As incorporated on the Si sublattice (site 1 of 3) in TiFe4Si3 (No. 123) (substitution level 1/12) was studied in HSE06, where its calculated largest energy gap near the Fermi level equals 0.929 eV and its calculated HOMO-LUMO gap equals 0.000 eV.